Relaxed structures from a DFT study of SiH2I adsorbed on Co/Si-terminated CoSi(100) precovered with 4.3 PF3 per nm²

They can include metastable forms and reference structures, such as a clean host or a free molecule. Learned potentials proposed many of the starting structures, and made any amorphous part.

A slab (Co48F15H2IP5Si49), relaxed in rev-vdW-DF2 with the first 48 atoms held:
120
Lattice="12.4992 0 0 -3.1248 9.3744 0 0 0 25" pbc="T T F"
Co 0 2.219 6
Co 6.25 2.219 6
Co 3.125 5.344 6
Co 9.374 5.344 6
Co 0 8.469 6
Co 6.25 8.469 6
Si 0.983 0 6.055
Si 7.232 0 6.055
Si 4.107 3.125 6.055
Si 10.357 3.125 6.055
Si 0.983 6.25 6.055
Si 7.232 6.25 6.055
Si 4.687 0.58 6.874
Si 10.937 0.58 6.874
Co 2.468 1.562 6.929
Co 8.718 1.562 6.929
Si 1.562 3.704 6.874
Si 7.812 3.704 6.874
Co -0.657 4.687 6.929
Co 5.593 4.687 6.929
Si -1.562 6.829 6.874
Si 4.687 6.829 6.874
Co 2.468 7.812 6.929
Co 8.718 7.812 6.929
Co 4.687 2.468 8.21
Co 10.937 2.468 8.21
Co 1.562 5.593 8.21
Co 7.812 5.593 8.21
Co -1.562 8.718 8.21
Co 4.687 8.718 8.21
Si 0.58 1.562 8.264
Si 6.829 1.562 8.264
Si 3.704 4.687 8.264
Si 9.954 4.687 8.264
Si 0.58 7.812 8.264
Si 6.829 7.812 8.264
Co 5.344 0 9.139
Co 11.594 0 9.139
Si 3.125 0.983 9.084
Si 9.374 0.983 9.084
Co 2.219 3.125 9.139
Co 8.469 3.125 9.139
Si 0 4.107 9.084
Si 6.25 4.107 9.084
Co -0.906 6.25 9.139
Co 5.344 6.25 9.139
Si 3.125 7.232 9.084
Si 9.374 7.232 9.084
Co 0.02 2.217 10.417
Co 6.261 2.24 10.422
Co 3.145 5.337 10.421
Co 9.385 5.348 10.419
Co 0.009 8.475 10.421
Co 6.266 8.465 10.414
Si 0.984 0.005 10.491
Si 7.238 0.016 10.476
Si 4.113 3.137 10.504
Si 10.365 3.128 10.483
Si 7.227 6.24 10.506
Si 0.991 6.251 10.484
Si 4.705 0.578 11.291
Si 10.957 0.552 11.298
Co 8.719 1.571 11.325
Si 1.578 3.675 11.306
Si 7.823 3.691 11.312
Co -0.66 4.689 11.335
Si -1.546 6.82 11.29
Si 4.691 6.821 11.289
Co 2.455 7.827 11.323
Co 8.713 7.803 11.349
Co 2.462 1.556 11.353
Co 5.599 4.672 11.413
Co 4.728 2.434 12.6
Co 10.996 2.427 12.58
Co 7.834 5.546 12.612
Co 1.598 5.556 12.586
Co -1.537 8.69 12.599
Co 4.725 8.736 12.566
Si 9.982 4.635 12.835
Si 6.826 7.742 12.841
Si 0.603 7.755 12.844
Si 0.58 1.462 12.891
Si 6.855 1.528 12.871
Si 3.699 4.612 12.856
Si 3.227 0.86 13.425
Si 9.445 0.886 13.413
Si 0.067 4.018 13.43
Si 9.454 7.098 13.431
Si 3.179 7.165 13.406
Co 8.561 3.001 13.533
Co -0.868 6.143 13.545
Co 5.269 6.227 13.485
Co 2.198 2.943 13.596
Si 6.365 3.966 13.629
Co 8.443 9.193 13.591
Co 2.251 9.266 13.557
H 5.311 6.617 15.007
Si 5.235 4.972 15.429
P 9.028 3.348 15.513
P -0.483 6.531 15.547
P 5.794 0.138 15.575
P 2.101 2.655 15.649
P 8.183 8.972 15.642
H 3.82 4.585 15.673
F 10.546 3.256 15.945
F 5.954 1.611 16.12
F 8.763 4.799 16.079
F 1.004 6.357 16.057
F -0.701 8.01 16.051
F 6.827 8.291 16.092
F 4.027 8.938 16.147
F 1.26 1.411 16.156
F 3.377 2.347 16.529
F 9.144 8.07 16.514
F 11.218 0.819 16.63
F 1.436 3.724 16.603
F 8.435 2.522 16.715
F -1.196 5.799 16.741
F 1.728 8.983 16.72
I 6.02 5.339 17.739

A slab (Co48F15H2IP5Si49), relaxed in rev-vdW-DF2 with the first 48 atoms held:
120
Lattice="12.4992 0 0 -3.1248 9.3744 0 0 0 25" pbc="T T F"
Co 0 2.219 6
Co 6.25 2.219 6
Co 3.125 5.344 6
Co 9.374 5.344 6
Co 0 8.469 6
Co 6.25 8.469 6
Si 0.983 0 6.055
Si 7.232 0 6.055
Si 4.107 3.125 6.055
Si 10.357 3.125 6.055
Si 0.983 6.25 6.055
Si 7.232 6.25 6.055
Si 4.687 0.58 6.874
Si 10.937 0.58 6.874
Co 2.468 1.562 6.929
Co 8.718 1.562 6.929
Si 1.562 3.704 6.874
Si 7.812 3.704 6.874
Co -0.657 4.687 6.929
Co 5.593 4.687 6.929
Si -1.562 6.829 6.874
Si 4.687 6.829 6.874
Co 2.468 7.812 6.929
Co 8.718 7.812 6.929
Co 4.687 2.468 8.21
Co 10.937 2.468 8.21
Co 1.562 5.593 8.21
Co 7.812 5.593 8.21
Co -1.562 8.718 8.21
Co 4.687 8.718 8.21
Si 0.58 1.562 8.264
Si 6.829 1.562 8.264
Si 3.704 4.687 8.264
Si 9.954 4.687 8.264
Si 0.58 7.812 8.264
Si 6.829 7.812 8.264
Co 5.344 0 9.139
Co 11.594 0 9.139
Si 3.125 0.983 9.084
Si 9.374 0.983 9.084
Co 2.219 3.125 9.139
Co 8.469 3.125 9.139
Si 0 4.107 9.084
Si 6.25 4.107 9.084
Co -0.906 6.25 9.139
Co 5.344 6.25 9.139
Si 3.125 7.232 9.084
Si 9.374 7.232 9.084
Co 0.017 2.22 10.419
Co 6.257 2.217 10.418
Co 3.142 5.348 10.416
Co 9.384 5.35 10.427
Co 0.015 8.472 10.423
Co 6.264 8.472 10.418
Si 0.985 0.009 10.491
Si 7.237 0 10.491
Si 4.108 3.129 10.49
Si 10.361 3.128 10.49
Si 0.994 6.255 10.495
Si 7.229 6.253 10.496
Si 4.705 0.567 11.297
Si 10.953 0.559 11.301
Co 2.459 1.563 11.347
Co 8.712 1.567 11.339
Si 1.584 3.691 11.3
Si 7.812 3.691 11.304
Co -0.659 4.695 11.335
Co 5.598 4.662 11.325
Si -1.542 6.822 11.29
Si 4.702 6.803 11.302
Co 8.711 7.811 11.347
Co 2.465 7.813 11.357
Co 4.726 2.446 12.595
Co 10.983 2.432 12.595
Co 1.62 5.562 12.607
Co 7.843 5.572 12.604
Co -1.525 8.694 12.598
Co 4.731 8.697 12.593
Si 9.974 4.627 12.846
Si 0.587 1.482 12.899
Si 6.849 1.517 12.863
Si 3.733 4.611 12.918
Si 0.606 7.749 12.872
Si 6.839 7.733 12.905
Si 3.206 0.878 13.426
Si 9.437 0.887 13.43
Si 0.063 4.019 13.41
Si 9.462 7.117 13.418
Co 8.502 3.013 13.547
Si 6.323 4.038 13.488
Co 5.344 6.115 13.49
Si 3.227 7.137 13.464
Co 2.215 2.98 13.564
Co -0.882 6.138 13.556
Co 8.466 9.219 13.575
Co 2.247 9.27 13.563
P 8.929 3.34 15.547
P 5.63 0.336 15.575
P 2.159 3.105 15.629
P -0.542 6.463 15.576
P 8.525 9.174 15.647
Si 5.107 6.626 15.688
F 5.394 1.836 16.018
F 10.411 3.084 16.033
H 5.849 7.882 16.002
F 8.794 4.817 16.077
F 0.941 6.334 16.105
H 3.684 6.89 16.112
F -0.85 7.906 16.142
F 7.053 0.168 16.232
F 0.751 3.289 16.334
F 2.887 4.304 16.339
F 0.326 0.53 16.402
F 8.634 7.783 16.396
F 10.463 0.392 16.505
F 2.696 1.945 16.552
F 8.2 2.599 16.724
F -1.232 5.645 16.727
F 1.66 9.021 16.707
I 5.837 5.105 17.523

A slab (Co48F15H2IP5Si49), relaxed in rev-vdW-DF2 with the first 48 atoms held:
120
Lattice="12.4992 0 0 -3.1248 9.3744 0 0 0 25" pbc="T T F"
Co 0 2.219 6
Co 6.25 2.219 6
Co 3.125 5.344 6
Co 9.374 5.344 6
Co 0 8.469 6
Co 6.25 8.469 6
Si 0.983 0 6.055
Si 7.232 0 6.055
Si 4.107 3.125 6.055
Si 10.357 3.125 6.055
Si 0.983 6.25 6.055
Si 7.232 6.25 6.055
Si 4.687 0.58 6.874
Si 10.937 0.58 6.874
Co 2.468 1.562 6.929
Co 8.718 1.562 6.929
Si 1.562 3.704 6.874
Si 7.812 3.704 6.874
Co -0.657 4.687 6.929
Co 5.593 4.687 6.929
Si -1.562 6.829 6.874
Si 4.687 6.829 6.874
Co 2.468 7.812 6.929
Co 8.718 7.812 6.929
Co 4.687 2.468 8.21
Co 10.937 2.468 8.21
Co 1.562 5.593 8.21
Co 7.812 5.593 8.21
Co -1.562 8.718 8.21
Co 4.687 8.718 8.21
Si 0.58 1.562 8.264
Si 6.829 1.562 8.264
Si 3.704 4.687 8.264
Si 9.954 4.687 8.264
Si 0.58 7.812 8.264
Si 6.829 7.812 8.264
Co 5.344 0 9.139
Co 11.594 0 9.139
Si 3.125 0.983 9.084
Si 9.374 0.983 9.084
Co 2.219 3.125 9.139
Co 8.469 3.125 9.139
Si 0 4.107 9.084
Si 6.25 4.107 9.084
Co -0.906 6.25 9.139
Co 5.344 6.25 9.139
Si 3.125 7.232 9.084
Si 9.374 7.232 9.084
Co 0.014 2.223 10.424
Co 6.267 2.219 10.419
Co 3.137 5.346 10.422
Co 9.388 5.342 10.415
Co 0.013 8.473 10.421
Co 6.262 8.475 10.417
Si 0.985 0.002 10.495
Si 7.236 0.009 10.495
Si 4.114 3.125 10.491
Si 10.358 3.13 10.49
Si 7.238 6.249 10.486
Si 0.982 6.258 10.492
Si 4.704 0.56 11.304
Si 10.953 0.562 11.3
Si 1.58 3.693 11.295
Si 7.831 3.681 11.301
Co -0.661 4.689 11.343
Co 5.588 4.691 11.335
Si -1.558 6.806 11.311
Si 4.705 6.823 11.287
Co 2.46 7.812 11.343
Co 8.721 7.797 11.322
Co 2.464 1.566 11.35
Co 8.715 1.556 11.362
Co 4.736 2.432 12.6
Co 10.971 2.46 12.586
Co 1.601 5.569 12.596
Co 7.861 5.559 12.591
Co -1.523 8.681 12.598
Co 4.731 8.694 12.595
Si 0.596 1.503 12.87
Si 6.849 1.482 12.901
Si 3.727 4.624 12.852
Si 9.966 4.627 12.892
Si 0.59 7.738 12.892
Si 6.863 7.762 12.856
Si 3.192 0.888 13.441
Si 0.084 3.997 13.431
Si 6.317 4.018 13.419
Si 3.213 7.123 13.415
Si 9.498 0.881 13.473
Co 5.373 6.143 13.536
Si 9.426 7.174 13.472
Co 8.492 9.273 13.503
Co 2.249 3.015 13.565
Co 8.475 2.987 13.564
Co -0.897 6.103 13.566
Co 2.226 9.226 13.573
P 5.724 6.5 15.546
Si 12.255 0.556 15.615
P 8.516 3.148 15.629
P 2.622 3.389 15.577
P -0.799 6.196 15.632
P 2.355 9.286 15.641
H 1.224 0.317 15.822
H -0.478 2.032 15.784
F 4.104 3.195 16.089
F 2.403 4.873 16.081
F 7.186 6.274 16.087
F 5.514 7.979 16.057
F 6.527 0.877 16.317
F 9.368 4.3 16.287
F 0.289 7.117 16.305
F 7.172 3.446 16.407
F 4.225 0.346 16.495
F 9.042 1.971 16.532
F -0.496 4.898 16.483
F -2.032 6.725 16.457
F 2.745 7.996 16.465
F 4.956 5.769 16.705
F 1.905 2.671 16.777
I 8.229 9.06 17.767

A slab (Co48F15H2IP5Si49), relaxed in rev-vdW-DF2 with the first 48 atoms held:
120
Lattice="12.4992 0 0 -3.1248 9.3744 0 0 0 25" pbc="T T F"
Co 0 2.219 6
Co 6.25 2.219 6
Co 3.125 5.344 6
Co 9.374 5.344 6
Co 0 8.469 6
Co 6.25 8.469 6
Si 0.983 0 6.055
Si 7.232 0 6.055
Si 4.107 3.125 6.055
Si 10.357 3.125 6.055
Si 0.983 6.25 6.055
Si 7.232 6.25 6.055
Si 4.687 0.58 6.874
Si 10.937 0.58 6.874
Co 2.468 1.562 6.929
Co 8.718 1.562 6.929
Si 1.562 3.704 6.874
Si 7.812 3.704 6.874
Co -0.657 4.687 6.929
Co 5.593 4.687 6.929
Si -1.562 6.829 6.874
Si 4.687 6.829 6.874
Co 2.468 7.812 6.929
Co 8.718 7.812 6.929
Co 4.687 2.468 8.21
Co 10.937 2.468 8.21
Co 1.562 5.593 8.21
Co 7.812 5.593 8.21
Co -1.562 8.718 8.21
Co 4.687 8.718 8.21
Si 0.58 1.562 8.264
Si 6.829 1.562 8.264
Si 3.704 4.687 8.264
Si 9.954 4.687 8.264
Si 0.58 7.812 8.264
Si 6.829 7.812 8.264
Co 5.344 0 9.139
Co 11.594 0 9.139
Si 3.125 0.983 9.084
Si 9.374 0.983 9.084
Co 2.219 3.125 9.139
Co 8.469 3.125 9.139
Si 0 4.107 9.084
Si 6.25 4.107 9.084
Co -0.906 6.25 9.139
Co 5.344 6.25 9.139
Si 3.125 7.232 9.084
Si 9.374 7.232 9.084
Co 0.014 2.223 10.412
Co 6.264 2.231 10.417
Co 9.382 5.341 10.425
Co 3.146 5.351 10.424
Co 0.011 8.463 10.415
Co 6.264 8.471 10.421
Si 0.988 0 10.487
Si 7.232 0.017 10.486
Si 4.114 3.133 10.497
Si 10.358 3.13 10.494
Si 7.233 6.239 10.505
Si 0.987 6.252 10.483
Si 4.693 0.556 11.307
Si 10.96 0.569 11.289
Co 2.469 1.551 11.318
Co 8.709 1.565 11.343
Si 1.583 3.689 11.291
Si 7.812 3.681 11.324
Si -1.541 6.804 11.295
Si 4.71 6.822 11.292
Co 2.459 7.817 11.334
Co 8.715 7.809 11.336
Co -0.659 4.676 11.356
Co 5.591 4.685 11.385
Co 4.729 2.423 12.584
Co 10.996 2.435 12.593
Co 7.842 5.546 12.632
Co 1.601 5.585 12.58
Co -1.519 8.68 12.595
Co 4.718 8.713 12.581
Si 6.853 7.758 12.844
Si 0.616 1.498 12.874
Si 6.832 1.5 12.925
Si 3.73 4.633 12.886
Si 9.967 4.604 12.873
Si 0.584 7.739 12.874
Si 9.467 0.873 13.407
Si 3.21 7.128 13.398
Si 9.447 7.119 13.404
Si 3.171 0.92 13.454
Co 2.256 3.019 13.482
Si 0.133 3.994 13.454
Co 8.502 2.982 13.569
Si 6.298 4.008 13.577
Co -0.892 6.089 13.562
Co 5.359 6.186 13.557
Co 2.201 9.212 13.581
Co 8.497 9.247 13.552
P 8.864 3.008 15.602
Si 2.688 3.497 15.621
P -0.91 6.189 15.625
P 5.575 6.736 15.557
P 2.112 9.003 15.641
P 8.801 9.328 15.604
F 5.737 8.288 15.854
H 2.564 4.925 16.028
F 0.747 0.64 16.135
F 10.371 3.131 16.071
F 1.95 7.527 16.204
I 5.191 3.252 16.294
F -0.764 7.601 16.312
F 10.292 5.749 16.401
F 6.816 6.266 16.398
F 8.916 7.993 16.438
F 4.045 0.256 16.47
F 8.451 1.782 16.503
F 8.272 4.124 16.54
F 0.121 5.394 16.52
F 6.418 0.046 16.593
F 10.922 0.67 16.58
F 4.461 6.487 16.643
H 2.135 2.663 16.733

A slab (Co48F15H2IP5Si49), relaxed in rev-vdW-DF2 with the first 48 atoms held:
120
Lattice="12.4992 0 0 -3.1248 9.3744 0 0 0 25" pbc="T T F"
Co 0 2.219 6
Co 6.25 2.219 6
Co 3.125 5.344 6
Co 9.374 5.344 6
Co 0 8.469 6
Co 6.25 8.469 6
Si 0.983 0 6.055
Si 7.232 0 6.055
Si 4.107 3.125 6.055
Si 10.357 3.125 6.055
Si 0.983 6.25 6.055
Si 7.232 6.25 6.055
Si 4.687 0.58 6.874
Si 10.937 0.58 6.874
Co 2.468 1.562 6.929
Co 8.718 1.562 6.929
Si 1.562 3.704 6.874
Si 7.812 3.704 6.874
Co -0.657 4.687 6.929
Co 5.593 4.687 6.929
Si -1.562 6.829 6.874
Si 4.687 6.829 6.874
Co 2.468 7.812 6.929
Co 8.718 7.812 6.929
Co 4.687 2.468 8.21
Co 10.937 2.468 8.21
Co 1.562 5.593 8.21
Co 7.812 5.593 8.21
Co -1.562 8.718 8.21
Co 4.687 8.718 8.21
Si 0.58 1.562 8.264
Si 6.829 1.562 8.264
Si 3.704 4.687 8.264
Si 9.954 4.687 8.264
Si 0.58 7.812 8.264
Si 6.829 7.812 8.264
Co 5.344 0 9.139
Co 11.594 0 9.139
Si 3.125 0.983 9.084
Si 9.374 0.983 9.084
Co 2.219 3.125 9.139
Co 8.469 3.125 9.139
Si 0 4.107 9.084
Si 6.25 4.107 9.084
Co -0.906 6.25 9.139
Co 5.344 6.25 9.139
Si 3.125 7.232 9.084
Si 9.374 7.232 9.084
Co 0.02 2.219 10.418
Co 6.259 2.238 10.422
Co 3.147 5.341 10.423
Co 9.386 5.346 10.414
Co 0.009 8.477 10.421
Co 6.264 8.465 10.416
Si 0.985 0.008 10.493
Si 7.235 0.011 10.478
Si 4.114 3.139 10.507
Si 10.364 3.127 10.483
Si 7.226 6.239 10.505
Si 0.992 6.256 10.486
Si 10.963 0.549 11.295
Si 4.697 0.58 11.295
Co 8.72 1.56 11.324
Si 1.582 3.684 11.302
Si 7.826 3.684 11.308
Co -0.663 4.692 11.325
Si -1.544 6.821 11.284
Si 4.692 6.818 11.297
Co 2.451 7.829 11.332
Co 8.715 7.8 11.34
Co 2.456 1.566 11.354
Co 5.599 4.672 11.419
Co 4.727 2.437 12.607
Co 10.995 2.423 12.583
Co 7.843 5.54 12.604
Co 1.601 5.563 12.588
Co -1.532 8.689 12.604
Co 4.724 8.728 12.572
Si 0.588 1.464 12.905
Si 6.848 1.513 12.875
Si 3.706 4.617 12.886
Si 9.981 4.614 12.858
Si 6.833 7.735 12.866
Si 0.597 7.752 12.868
Si 3.207 0.883 13.429
Si 9.458 0.863 13.402
Si 0.058 4.017 13.397
Si 9.461 7.084 13.401
Si 3.177 7.175 13.423
Co 8.559 2.966 13.522
Co -0.881 6.126 13.537
Co 5.268 6.23 13.506
Co 2.181 2.972 13.609
Si 6.399 3.963 13.609
Co 8.462 9.184 13.579
Co 2.228 9.268 13.56
H 5.276 6.625 15.017
Si 5.335 4.952 15.429
P 8.853 3.162 15.55
P 5.596 0.153 15.598
P -0.574 6.343 15.569
P 8.313 8.892 15.627
P 1.88 2.826 15.666
H 4.017 4.334 15.661
F 0.369 2.676 16.116
F 8.793 4.62 16.146
F 0.916 6.27 16.089
F 5.425 1.613 16.181
F 10.238 2.737 16.172
F 8.456 7.407 16.178
F -0.991 7.701 16.258
F 3.863 9.176 16.254
F 6.937 9.217 16.343
F 2.471 1.594 16.466
F 7.938 2.457 16.619
F -1.19 5.37 16.642
F 12.394 0.182 16.684
F 2.223 3.934 16.74
F 1.558 8.803 16.655
I 6.037 5.494 17.731
